Simulation summary

With TASK, we obtain for the Si_Hf substitutional defect near the interface of Hf0.5Zr0.5O2(100) in its orthorhombic phase on amorphous SiO2 (at a depth of 6.3 Å inside the orthorhombic Hf0.5Zr0.5O2, measured from interface 1, with 7 O nearest neighbours) (remark: one site in one model; involves a charge at which the stack's own anions bond to each other; the same calculation in HSE06 missed its lab check) an Et − EV (+2/0, o-Hf0.5Zr0.5O2) of 0.29 eV.